When the scandium copper sulfide Sc5CuS8 in F-43m, no. 216 is calculated with r²SCAN, the m_e* is 0.62 m_e.
When NaAuPbSe2 in P2/c is calculated with GGA-PBEsol, the m_e* is 0.27 m_e.
We ran SCAN on the barium tin sulfide Ba4SnS5 in I4/m, no. 87 (remark: doubtful) and found that its m_e* is 0.30 m_e.
We ran EV93 on the tin oxide SnO in Pca21, no. 29 and found that its m_e* is 0.52 m_e.
We ran GGA-PBEsol on the lanthanum tantalum niobium oxide La2TaNbO8 in C2, no. 5 (remark: doubtful) and found that its m_e* is 2.32 m_e.
When the barium strontium calcium oxide BaSr2CaO4 in P4/mmm, no. 123 is calculated with SCAN+rVV10, the m_e* is 0.53 m_e.
When HfZrTi6Pd8In4Sb4 in C2, no. 5 is calculated with r²SCAN (remark: doubtful), the m_e* is 1.13 m_e.
We ran r2SCAN+rVV10 on an ultrathin sheet of ZrSSe in P2/m, no. 10 (1 layer) and found that its m_e* is 0.42 m_e.
When AuBS2 in P21, no. 4 is calculated with WC (remark: doubtful), the m_e* is 0.61 m_e.
We ran r²SCAN on Cd3HgMg4S2Se6 in Cm, no. 8 and found that its m_e* is 0.16 m_e.
When an ultrathin sheet of AgInP2Se6 in P-31c, no. 163 (2 layers) is calculated with mBEEF, the m_e* is 0.24 m_e.
We ran r2SCAN+D3(BJ)-ATM on the vanadium cadmium bromide V2CdBr6 in C2/m, no. 12 (remark: not the ground state) and found that its m_e* is 0.45 m_e.